Formula & Space group & Case & Method & Remark & Result \\
\hline
AlBPSb & Pmm2 & - & hybrid DFT (HSE06) & doubtful: it includes the strain energy of another functional's geometry & energy relative to the P-4m2 order 40.75 meV/atom \\
AlPd$_{2}$Pt$_{2}$ & I4/mmm & under uniaxial strain of +3% in the [100] direction & MS-PBEl & - & density of states within about 0.2 eV of the Fermi level 1.010 states/eV per atom \\